DFT results

Within r²SCAN, C_O with added H near the a-HfO2/a-InGaZnO4 interface (z = 1.0 Å into amorphous InGaZnO4, with z = 0 at interface 2) (remark: one site in one model; includes a wider rearrangement of the stack; the passivant doesn't stay bonded at the defect; an unsure charge correction; not checked against measurements) is found to have a binding energy (positive if bound) relative to a free H atom (charge +6 before and after) of 1.29 eV, a binding energy (positive if bound) relative to a free H atom (charge +5 before and after) of 3.99 eV, a binding energy (positive if bound) relative to a free H atom (Fermi level at the VBM of amorphous InGaZnO4) of 4.13 eV, a binding energy (positive if bound) relative to a free H atom (Fermi level at mid-gap of amorphous InGaZnO4) of 3.38 eV and a binding energy (positive if bound) relative to a free H atom (Fermi level at the CBM of amorphous InGaZnO4) of 2.96 eV.
oxygen-vacancy–hydrogen complex near the interface of an amorphous Al2O3 film on amorphous InGaZnO4 (z = 2.5 Å into amorphous InGaZnO4, with z = 0 at interface 2) was studied in HSE06 (remark: one site in one model; the defect moves or rebonds away from this site; a lower state of another sort isn't counted; a lower structure may be missing; the passivant doesn't stay bonded at the defect; includes a wider rearrangement of the stack; not checked against measurements), where its binding energy (positive if bound) relative to a free H atom (Fermi level at the VBM of amorphous InGaZnO4) equals 4.99 eV, its binding energy (positive if bound) relative to a free H atom (Fermi level at mid-gap of amorphous InGaZnO4) equals 3.68 eV and its binding energy (positive if bound) relative to a free H atom (Fermi level at the CBM of amorphous InGaZnO4) equals 2.37 eV.
Within HISS, oxygen-vacancy–hydrogen complex near the interface of an amorphous ZrO2 film on amorphous Al2O3 (z = 5.2 Å into amorphous Al2O3, with z = 0 at interface 1) (remark: one site in one model; not checked against measurements) is found to have a binding energy (positive if bound) relative to a free H atom (charge 0 before and after) of 2.17 eV.
N on O's site with added H near the interface of amorphous SiO2 on amorphous InGaZnO4 (1.1 Å into the amorphous InGaZnO4 from interface 2) was studied in HSE06 (remark: one site in one model; the defect moves or rebonds away from this site; an unsure charge correction; the passivant doesn't stay bonded at the defect; its depth differs with its charge; not checked against measurements), where its binding energy (positive if bound) relative to a free H atom (charge +4 before and after) equals 2.08 eV.